C15 HfW2 / the RPA on the bulk modulus (on r2SCAN's orbitals) / RPA bulk modulus 231 GPa
NaPb2S3 (Immm) / the RPA on the bulk modulus (on PBEsol's orbitals) / RPA bulk modulus 49.8 GPa
hexagonal Laves phase zirconium dialuminide / the RPA on the bulk modulus (on r2SCAN's orbitals) / RPA bulk modulus 115 GPa
Ag6ZnAl (P-6m2) / the RPA on the bulk modulus (on r2SCAN's orbitals) / RPA bulk modulus 107 GPa
YZrGa (I4/mmm) / the RPA on the bulk modulus (on r2SCAN's orbitals) / RPA bulk modulus 80.6 GPa
Cu2InAlSe2S2 (P1) / the RPA on the bulk modulus (on r2SCAN's orbitals) / RPA bulk modulus 75.5 GPa
CdAl4Sb4S (R3m) / the RPA on the bulk modulus (on r2SCAN's orbitals) / RPA bulk modulus 58.2 GPa
Mo3Si4 (I4/mmm) / the RPA on the bulk modulus (on r2SCAN's orbitals) / RPA bulk modulus 210 GPa